Simulation summary

| Compound | Case | Theory | Remark | Result |
|---|---|---|---|---|
| polar orthorhombic (Pca21) Hf0.5Zr0.5O2 with Gd on 6.25% of the cation sites and compensating vacancies on 1.56% of the O sites | (001) thin film, in-plane biaxial strain -3%, one Hf15Zr15Gd2O63 quasirandom supercell, homogeneous ferroelectric switching along the polar/spacer layer-exchange path | LDA | the same calculation in r2SCAN+rVV10 missed its lab check; real films switch at far lower fields | intrinsic coercive field from the path's steepest slope (forward) 10.3 MV/cm; intrinsic coercive field from the path's steepest slope (backward) 7.8 MV/cm |
| a-InGaZnO4 (low density, 4.75 g/cc) | Zn atom (bonded to 4 O at 1.92 to 2.04 Å), quenched sample no. 5, free of defects | HSE06 on r²SCAN geometries | such values missed their lab check; a learned potential made the glass | quadrupole coupling C_Q of ⁶⁷Zn 30.6 MHz |
| Si | substitutional tellurium dopant (TeSi), +1 charge state, S = 1/2, nearly tetrahedral (Td) symmetry | DD-PBE0 on HSE06 geometries | probably depends on the cell's size; sensitive to the k-mesh | net spin on all the Si atoms 0.98 electrons; net spin on all the Te atoms 0.02 electrons |
| gaseous Ti(CF3)Cl3 | name: trichloro(trifluoromethyl)titanium | r²SCAN-D4//ωB97X-D3(BJ) | not checked against measurements | vertical ionization energy 10.84 eV; adiabatic ionization energy (the cation is rearranged) 9.98 eV; vertical electron affinity 2.10 eV; adiabatic electron affinity 2.69 eV; anion vertical detachment energy 3.04 eV |
| a-Ga-Zn-O (cation ratio Ga:Zn = 1:2) | O vacancy (charge +1; the missing O was bonded to 3 Ga; nearest metals Ga at 1.6 Å, Ga at 1.9 Å, Ga at 2.4 Å, Zn at 3.5 Å and Zn at 3.7 Å) | HSE06 | not checked against measurements; a learned potential made the glass | energy relative to the mean of the two neighbouring charge states (positive if this form is never stable) 1.51 eV |
| amorphous In-Ga-Zn-O (In:Ga:Zn = 3:1:2) | O atom (bonded to 4 In at 2.06 to 2.36 Å), quenched sample no. 6, free of defects | r²SCAN with semicore states | such values missed their lab check; a learned potential made the glass | quadrupole coupling C_Q of ¹⁷O 2.06 MHz |
| gas-phase dissociation PPhCl2⁺ → PCl2 + Ph⁺ | - | ωB97M-V//ωB97X-D3(BJ) | not checked against measurements | dissociation energy at 0 K 2.87 eV |
| the gas-phase ion-pair formation e⁻ + HOCH2CH2OH → HOCHCH2OH⁺ + H⁻ + e⁻ | parent molecule: ethylene glycol | CCSD(T)//ωB97X-D3(BJ) | not checked against measurements | thermochemical threshold energy at 0 K 9.94 eV |